CdPb3S4 (space group Pm-3m) by rev-vdW-DF2 (remark: doubtful: the cell and its end members may not have kept one structure) → mixing enthalpy with respect to Fm-3m PbS and Fm-3m CdS 47.40 meV per atom